Calculated properties

the aqueous cleavage of the Ge-Ge bond of GeH(GeH3)2-GeH3 (a cluster model of germanium) by water, 3 further explicit waters, in pure water, direct path with no adduct by ωB97M-V/SMD//B3LYP-D4 (remark: this method missed its lab check) => free energy of the pre-reaction complex with respect to the isolated reactants at 25 °C 17.6 kJ/mol, Gibbs energy of the first intermediate relative to the separated reactants (with the bond broken and a new group on the center, 25 °C) 166.5 kJ/mol, Gibbs energy of the 2nd intermediate with respect to the infinitely separated reactants at 25 °C (bond ruptured, new group attached to the centre) 159.3 kJ/mol, relative free energy of the product complex (PC) at 25 °C, with the sum of the isolated reactants set to zero 41.2 kJ/mol
Si–N bond cleavage by HF together with H3O⁺ in the silicon nitride cluster model Si(NHSiH3)F2-NHSiH3 in aqueous solution, 3 further explicit waters, etchant at 1 mol/L, its parts already together, associative path by PBE0-D3(BJ)/SMD//B3LYP-D4 (remark: this method missed its lab check) => free energy of the pre-reaction complex with respect to the isolated reactants at 25 °C 27.3 kJ/mol, free energy of intermediate 1 (adduct) at 25 °C with respect to the separated reactants 39.1 kJ/mol, Gibbs energy ΔG of the 2nd intermediate (addition complex) relative to the infinitely separated reactants at 25 °C -4.7 kJ/mol, Gibbs free energy of TS3 (H transfer) relative to the separated reactants at 25 °C 11.1 kJ/mol, G(INT3, adduct) − G(separated reactants) at 25 °C -4.0 kJ/mol, ΔG_IM4 relative to the sum of the isolated reactants (adduct, T = 25 °C) -58.5 kJ/mol
Si(NHSiH3)F2-NHSiH3 + H2O reaction in aqueous solution (Si–N cleavage, silicon nitride cluster model), 3 further explicit waters, in pure water, associative path by ωB97M-V/SMD//B3LYP-D4 (remark: this method missed its lab check) => free energy of the pre-reaction complex with respect to the isolated reactants at 25 °C 17.9 kJ/mol, Gibbs free energy of the first transition state (Si-O bond formation) relative to the separated reactants at 25 °C 33.2 kJ/mol, free energy of intermediate 1 (adduct) at 25 °C with respect to the separated reactants 19.8 kJ/mol, Gibbs energy ΔG of the 2nd intermediate (addition complex) relative to the infinitely separated reactants at 25 °C 33.3 kJ/mol, G(INT3, adduct) − G(separated reactants) at 25 °C -1.7 kJ/mol, G(TS4) − G(separated reactants) for Si-N cleavage at 25 °C 6.7 kJ/mol
Si–Si oxidation in SiF3–SiH3 (Si cluster model) by CH3COOOH(aq), 3 further explicit waters, etchant at 1 mol/L, multistep oxidation by LC-ωPBE-D3(BJ)/SMD//B3LYP-D4 (remark: this method missed its lab check) => free energy of the pre-reaction complex with respect to the isolated reactants at 25 °C 30.2 kJ/mol, Gibbs energy of activation for TS1 measured from the separated reactants (Si-O formation and H transfer, 25 °C) 36.0 kJ/mol, Gibbs free energy of the intermediate (adduct) relative to the separated reactants at 25 °C 28.9 kJ/mol, Gibbs energy at 25 °C of the second activated complex (formation of Si–O, scission of Si–Si and O–O, transfer of hydrogen) taking the separated reactants as zero 71.8 kJ/mol, relative free energy of the product complex (PC) at 25 °C, with the sum of the isolated reactants set to zero -515.2 kJ/mol
nucleophilic cleavage by F⁻ of the Si–N bond in the Si(NH2)2F-NHSiH3 cluster model of Si3N4 in aqueous media, 3 further explicit waters, etchant at 1 mol/L, associative path by PBE0-D3(BJ)/SMD//B3LYP-D4 (remark: this method missed its lab check) => free energy of the pre-reaction complex with respect to the isolated reactants at 25 °C 20.8 kJ/mol, Gibbs energy of activation for TS1 measured from the separated reactants (Si-O formation and H transfer, 25 °C) 73.7 kJ/mol, free energy of intermediate 1 (adduct) at 25 °C with respect to the separated reactants 49.0 kJ/mol, relative Gibbs energy of TS2 (2 H transfers, 25 °C, separated reactants = 0) 53.2 kJ/mol, Gibbs energy ΔG of the 2nd intermediate (addition complex) relative to the infinitely separated reactants at 25 °C -2.3 kJ/mol, relative Gibbs energy of the third transition state (Si-F bond formation, 25 °C, separated reactants = 0) 71.6 kJ/mol
water attack facilitated by H2SO4(aq) on the SiN_x model cluster Si(NH2)3-NHSiH3 with rupture of the Si–N bond, 3 further explicit waters, etchant at 1 mol/L, its parts already together, associative path by ωB97M-V/SMD//B3LYP-D4 (remark: this method missed its lab check) => free energy of the pre-reaction complex with respect to the isolated reactants at 25 °C -35.3 kJ/mol, Gibbs free energy of the first transition state (Si-O bond formation) relative to the separated reactants at 25 °C -32.2 kJ/mol, free energy of intermediate 1 (adduct) at 25 °C with respect to the separated reactants -61.4 kJ/mol, Gibbs energy ΔG of the 2nd intermediate (addition complex) relative to the infinitely separated reactants at 25 °C -90.3 kJ/mol, Gibbs free energy of TS3 (H transfer) relative to the separated reactants at 25 °C -88.2 kJ/mol, G(INT3, adduct) − G(separated reactants) at 25 °C -104.0 kJ/mol
the aqueous cleavage of the Si-Si bond of Si(SiH3)F2-SiH3 (a cluster model of silicon) by HF, 2 further explicit waters, etchant at 1 mol/L, associative path by ωB97M-V/C-PCM//B3LYP-D4 (remark: this method missed its lab check) => free energy of the pre-reaction complex with respect to the isolated reactants at 25 °C 29.4 kJ/mol, Gibbs energy of activation for TS1 measured from the separated reactants (Si-F formation and H transfer, 25 °C) 40.4 kJ/mol, Gibbs free energy of the intermediate (adduct) relative to the separated reactants at 25 °C 43.9 kJ/mol, ΔG(TS2) vs. separated reactants (Si-Si breaks, H transfer, 25 °C) 107.9 kJ/mol, relative free energy of the product complex (PC) at 25 °C, with the sum of the isolated reactants set to zero -98.9 kJ/mol
aqueous-phase Si–Br bond breaking by F⁻ attack on a Si(SiH3)3–Br cluster representing silicon after halogen etching, 3 further explicit waters, etchant at 1 mol/L, associative path by DLPNO-CCSD(T)/CBS//B3LYP-D4 plus ωB97M-V/SMD solvation (remark: this method missed its lab check) => free energy of the pre-reaction complex with respect to the isolated reactants at 25 °C 60.4 kJ/mol, Gibbs free energy of the intermediate (adduct) relative to the separated reactants at 25 °C -29.0 kJ/mol, relative free energy of the product complex (PC) at 25 °C, with the sum of the isolated reactants set to zero -34.8 kJ/mol